{"compound": "Ti", "space_group": "P63/mmc", "system": "dissolved Li", "method": "PBEsol on r2SCAN geometries", "remark": "the same calculation in r2SCAN missed its lab check; this route is in doubt", "Q_int (equilibrium, from the most stable site) [eV]": 2.02}